First-principles data

InTiN₂ (P4/mmm, no. 123) was studied in DFT-LDA (remark: doubtful: the cell and its end members may not have kept one structure), where its ΔE_mix vs. Fm3̄m TiN and Fm3̄m InN equals 332.4 meV atom⁻¹.
AlRu₂Ta (P4/mmm, no. 123) was studied in r2SCAN meta-GGA, where its C33 equals 457.3 GPa, its C44 equals 141.3 GPa, its Poisson's ratio (Voigt–Reuss–Hill average) equals 0.263, its longitudinal acoustic velocity (polycrystalline average) equals 6.167 km/s, its isotropic aggregate VS equals 3.498 km/s and its θD^el equals 474.7 K.
Within DFT-LDA, Ca₃SbCl₃ (Pm3̄m, no. 221) is found to have a lowest Γ-point phonon frequency excluding acoustic modes (imaginary reported as negative) of 63.44 cm⁻¹.
rocksalt yttrium monoantimonide (Fm3̄m, no. 225) was studied in DFT (PBE), where its near-Fermi-level density of states (DOS, window half-width ≈ 0.2 eV) equals 0.145 states/eV per atom, its intraband plasma frequency ωp (isotropic average) equals 2.674 eV and its orientationally averaged ρλ figure of merit equals 51.60 10⁻¹⁶ Ω m².
Within DFT (PBEsol), ordered AlAs₀.₅Sb₀.₅ (P4̄m2, no. 115) (biaxial ε∥ = +2%, (001) plane) is found to have a Hill-averaged shear modulus GH of 33.02 GPa, a Young's modulus (Voigt–Reuss–Hill average) of 82.91 GPa, a C11 of 104.9 GPa, a C12 of 23.64 GPa and a C13 of 42.90 GPa.
CdGeN₂ (cadmium germanium nitride) (R3̄m, no. 166) was studied in PET-MAD-S 1.6+D3(BJ) (machine-learned potential), where its C44 equals 57.18 GPa, its Poisson's ratio (Voigt–Reuss–Hill average) equals 0.311, its longitudinal acoustic velocity (polycrystalline average) equals 6.293 km/s, its isotropic aggregate VS equals 3.297 km/s and its θD^el equals 496.8 K.
Within DFT (PBE), NiRuHfSi₂ (I4̄m2, no. 119) is found to have a volume of 14.6 A^3/atom.
Al₂InN₃ (I4̄m2, no. 119) (biaxial ε∥ = -4.5%, (001) plane) was studied in DFT (PBEsol), where its electron effective mass m* equals 0.22 m0.